HfGeZrTiO8 [Pm] by vdW-DF-C09 (remark: doubtful: it includes the strain energy of another functional's geometry) -> ΔE_mix vs. P2/m Hf2ZrTiO8 and P2/m Ge2ZrTiO8 5.870 meV/atom